Simulation summary

| formula | symmetry | system | functional | remark | result |
|---|---|---|---|---|---|
| CaGa2O4 | Fd-3m | neutral Ca vacancy, 28-atom cell, from the pure elements | GGA-PBEsol | - | energy of formation 8.89 eV |
| MnCoPt2Ni2 (001) surface | No. 10 | 6.3 Å thick film | LDA | - | net magnetization 1.23 Bohr magnetons per atom |
| CaRuO3 | - | (001) slab, roughly 8 Å in thickness, outermost O sites occupied by Se | HSE03 | doubtful: this k-mesh is coarse for a metal | WF 4.94 eV |
| ZnWO4 | P21/c | (010) surface, 11.7 Å film | r2SCAN+SOC | - | electron affinity 5.01 eV |
| CrRh3 | P-6m2 | (11-20) surface, 6.6 Å film | MACE-MPA-0 (machine-learned potential) | - | surface formation energy 2.45 J m⁻² |
| TaMoB | No. 63 | - | SevenNet-0 (machine-learned potential) | - | ΔH_f -0.62 eV per atom |
| ilmenite NiTiO3 | - | Ga substituting for Ti, substituted fraction x = 1/8 | GAM | not the ground state; doubtful: it includes the strain energy of another functional's geometry | energy of substitution 4.16 eV |
| Sc3CP | No. 63 | - | r²SCAN | doubtful: the average over energy may be far from the value at the Fermi level itself, and can even change the other way | electronic density of states near the Fermi level (within about 0.4 eV) 0.682 states/eV per atom |
| Cd4SSe3 | No. 6 | neutral native Cd interstitial, 32 atoms per supercell | LDA | - | calculated highest occupied to lowest unoccupied eigenvalue gap 0.000 eV |
| Cs2TaBr6 (110) surface | No. 225 | 11.3 Å thick film | HSE | doubtful: the cells may be in different spin or electronic states, so their differences needn't come from the stated change | electronic density of states near the Fermi level (within about 0.2 eV) 0.562 states/eV per atom |
| MgZn5S5Se | No. 8 | neutral Zn vacancy (site 1 of 5), 36 atoms per supercell | LDA | doubtful: the moment doesn't fit the electron count, so bands are partly filled on this k-mesh | calculated largest spacing between adjacent energy levels near the Fermi level 2.002 eV; calculated highest occupied to lowest unoccupied eigenvalue gap 0.000 eV |
| TaPt5 (010) surface | No. 12 | 7.8 Å thick film | HSE | - | WF 5.22 eV |
| LuScInF7 | No. 71 | - | B3LYP | doubtful: it includes the strain energy of another functional's geometry | ΔH_mix relative to Sc2InF7 (Cmmm) and Lu2InF7 (Cmmm) 1.312 meV per atom |
| CoAgCu3 | I4mm | neutral Cu vacancy (next to 4 Ag, 4 Co and 4 Cu), 25-atom cell, from the pure elements | r2SCAN+rVV10 | doubtful: it includes the strain energy of another functional's geometry | energy of formation 0.96 eV |
| Ti2Nb2C3 | No. 2 | neutral Nb antisite on the Ti site, relative to the pure elements, supercell of 28 atoms | r²SCAN | - | energy of formation 0.39 eV |
| AgCuNiSn | No. 11 | neutral Cu vacancy, relative to the pure elements, supercell of 32 atoms | HSE | doubtful: it includes the strain energy of another functional's geometry | energy of formation 0.21 eV |